[r²SCAN+rVV10] carbon diselenide in P63/mmc, at 4 GPa: crystal density = 6.157 g cm⁻³, average nearest-neighbor distance = 2.284 Å, minimum distance from C to any other atom = 2.284 Å
[PBEsol+DMFT] SrFe2Se6 in P-31m, at 1.5 GPa (remark: doubtful: the cells may differ in a second way, such as a distortion that only some of them made, so their differences needn't come from the stated change): largest paramagnetic-state d-shell local moment at long times = 0.830 μB, largest instantaneous d-shell moment m_inst = 1.856 μB, effective mass enhancement = 1.871